DFT results

Within DFT (LDA), the (001) face of MgCo4Ge6 (I-42m, #121) (film thickness 12.9 Å) (remark: doubtful: it includes the strain energy of another functional's geometry) is found to have a surface energy of 1.69 J/m².
The point defect Mn_V in V2WFe (Fm-3m, #225) (substitution level 1/16) was studied in DFT (r2SCAN) (remark: doubtful: the cells may be in different spin or electronic states, so their differences needn't come from the stated change), where its substitution energy equals -1.39 eV.